First-principles data

r2SCAN+rVV10 predicts that InAsS3 (space group Cmc21) has a calculated energy band gap of an isolated layer of 1.30 eV and a calculated monolayer direct band gap of 1.90 eV.

r2SCAN+rVV10 predicts that EuN3O9 (space group P21/c) has a calculated energy band gap of an isolated layer of 0.37 eV and a calculated single-layer minimum direct Eg (same spin channel) of 0.38 eV.

HSE06 predicts that the magnesium cadmium bromide MgCd2Br6 (space group C2/m) has a calculated energy band gap of an isolated layer of 4.70 eV.

HSE06 predicts that CoSBr (space group Pmmn) has a calculated energy band gap of an isolated layer of 1.28 eV.

HSE06 gives the platinum tin sulfide PtSnS4 (space group C2/m) a calculated energy band gap of an isolated layer of 2.13 eV.

HSE06 predicts that the barium calcium iodide BaCa3I8 (space group R-3m) has a calculated energy band gap of an isolated layer of 4.90 eV.

HSE06 predicts that CH2HgN5 (space group P21/c) has a calculated energy band gap of an isolated layer of 4.34 eV.

HSE06 predicts that SbSeF (space group P3m1) has a calculated energy band gap of an isolated layer of 2.67 eV.

r2SCAN+rVV10 gives C (space group R-3m) a calculated energy band gap of an isolated layer of 0.00 eV.

HSE06 gives the copper chromium selenide Cu2CrSe4 (space group P-42m) a calculated energy band gap of an isolated layer of 0.97 eV.

r2SCAN+rVV10 predicts that the lithium palladium bromide Li2PdBr5 (space group Cmcm) has a calculated energy band gap of an isolated layer of 0.00 eV.

HSE06 gives NpSe2Br2 (space group C2/m) a calculated energy band gap of an isolated layer of 1.76 eV.

HSE06 predicts that the nickel bromide NiBr2 (space group R-3m) has a calculated energy band gap of an isolated layer of 3.41 eV.

HSE06 gives the cerium cadmium chloride CeCdCl6 (space group C2/m) a calculated energy band gap of an isolated layer of 2.95 eV.

r2SCAN+rVV10 predicts that the iridium tungsten selenide IrWSe4 (space group Cm) has a calculated energy band gap of an isolated layer of 0.70 eV, a calculated monolayer direct band gap of 0.75 eV and a calculated SOC-included band gap Eg of the monolayer of 0.57 eV.

HSE06 predicts that NpSbBr6 (space group C2) has a calculated energy band gap of an isolated layer of 3.44 eV.